Computed values

- a-In–Ga–Zn–O with cation ratio In:Ga:Zn = 10:1:1, In atom (bonded to 5 O at 2.03 to 2.22 Å), pristine, quenched model 6: LAK on r2SCAN geometries (remark: such values missed their lab check, which had only other elements; a learned potential made the glass) ¹¹⁵In nuclear quadrupole coupling constant (C_Q) 197 MHz
- amorphous In-Ga oxide (In:Ga = 2:1), O atom (bonded to 4 In; 3.11 Å from the defect) at an O vacancy holding one H (charge -1; as H on metal; the missing O was bonded to 1 In and 2 Ga; nearest metals In at 1.7 Å, Ga at 1.9 Å, Ga at 2.4 Å, In at 3.2 Å and Ga at 3.4 Å): HSE06 on r2SCAN geometries (remark: such values missed their lab check; a learned potential made the glass; it may ionize in a larger cell; metals trap two of the electrons, and in HSE06 such forms are almost never as stable as charge +1) C_Q(¹⁷O) -1.00 MHz
- a-In–Ga–Zn–O with cation ratio In:Ga:Zn = 4:1:1, O atom (neighbours Zn at 1.97 Å (which has 4 O), In at 2.10 Å (5 O), In at 2.10 Å (5 O), In at 2.38 Å (4 O); 2.32 Å from the defect) at an O vacancy holding two H (charge 0; as two H on metals; the missing O was bonded to 3 In; nearest metals In at 2.1 Å, In at 2.2 Å, In at 2.2 Å, In at 3.0 Å and In at 3.4 Å): LAK ΔSCF on r2SCAN geometries (remark: not checked against measurements; a learned potential made the glass) O 1s core-level binding energy shift relative to the O average in the defect-free film 0.27 eV
- Si, (Te_Si + In_Si) complex, charge 0, spin 1/2, about C3v symmetry, nucleus: Si with 4 Si at 2.35 to 2.36 Å, 5.75 Å from the atom with the most spin, mean of 3 alike: PBEsol on HSE06 geometries (remark: the cell is far too small for this state) atomic spin population (Voronoi partitioning) 0.004 electrons